DFT results

formula & system & method & remark & ionization potential [eV] \\
\hline
Hg2MoO4 & sheet & HSE06@PBE & - & 7.67 \\
ZnGeBr6 & sheet & PBE & - & 6.99 \\
Mo2Se3S & sheet & HSE06@PBE & doubtful & 5.71 \\
C2SbV & sheet & optB88-vdW & doubtful & 5.95 \\
BiS6Sb3 & sheet & PBE0@PBE & doubtful & 6.26 \\
WSSe & sheet & PBE & doubtful & 5.76 \\
Bi2S3Sc2SeTe2 & sheet & revPBE & - & 5.84 \\
GaTe & sheet, -2.4% biaxial strain in its plane & PBEsol & - & 5.16 \\
NbReS4 & sheet, +1.6% biaxial strain in its plane & r²SCAN & - & 5.82 \\
BiInSe3 & sheet & HSE06 & doubtful & 6.20 \\
As2CdS6Sn & sheet & r²SCAN & - & 5.85 \\
Br2Pb & sheet & r²SCAN & - & 7.26 \\
BiSbSeTe2 & sheet, in-plane uniaxial ε = +4.5%, ⊥ shortest lattice translation & PBE0@PBE & - & 5.79 \\
S2Se2TiZr & sheet, uniaxial strain ε_xx = +2%, x ∥ shortest lattice vector & r²SCAN & doubtful & 5.90 \\
HfSe2 & sheet, strained +1% along both in-plane axes & PBE & - & 6.48 \\
AlCl3 & sheet & LDA & - & 7.97 \\
Sb2SnTe4 & sheet, in-plane uniaxial ε = +6%, ⊥ shortest lattice translation & PBE0@PBE & - & 5.28 \\
GeBiInTe4 & sheet & r²SCAN & doubtful & 5.53 \\
Bi3SbTe6 & sheet, +0.5% uniaxial strain along a shortest lattice vector & PBEsol & - & 5.27 \\
Mg2SiSe6S & sheet & PW91 & doubtful & 6.06 \\
S5Se3Zr4 & sheet, strained +0.8% along both in-plane axes & RPBE & - & 5.83 \\
SeTeW & sheet, strained +3% along both in-plane axes & r²SCAN & doubtful & 4.74 \\
Sc2SeTe2 & sheet, in-plane uniaxial ε = +1%, ⊥ shortest lattice translation & PBE & - & 5.35 \\
PbO & sheet & PBE & - & 4.51 \\